r2SCAN gives a vacant Si site on the Si-terminated (101) facet of MoSi₂ in the C11b structure (most stable bulk-truncated termination) (remark: this method missed its lab check on pure metals' adatoms; this ideal face wouldn't be stable in equilibrium; may not be converged with the cell's size) an activation energy for diffusion along [010] (formation + migration), stoichiometric crystal at 300 °C of 2.73 eV and an Ea of diffusion ⊥ [010], formation energy included, stoichiometric crystal at 300 °C of 3.14 eV.